Computed values

* monoclinic ZrO₂(-111), starting from the bare surface, with 2 Cl put in place of O at 0.8 per nm², recoil ejection of Cl from the surface, outward normal impulse on the chlorine atom, bound to the surface via 2 zirconium neighbors and recessed 0.16 Å from the highest atom, 1.33 nm² simulation cell at 0 K: r2SCAN (remark: not checked against measurements) frozen-geometry removal energy E_rem of neutral Cl 5.48 eV
* bond scission in Co(CO)₃(NO)* to give Co(CO)₃* and NO* on Si-terminated CoSi₂(111) with a pre-existing N adlayer of 5.4 atoms per nm², A = 1.12 nm²: optB88-vdW//rev-vdW-DF2 (remark: the same calculation in rev-vdW-DF2 missed its lab check on clean surfaces' barriers; the surface itself rearranges; the layer rearranges into a higher form than its reference, and a lower one may exist; the layer has a lower arrangement that the search missed; the barrier may be too high, as the path starts above the reactants' lowest state; the saddle has no imaginary mode on a rigid slab; may include a further rebuilding of the surface; the layer is metastable) activation energy from the adsorbed reactant 0.85 eV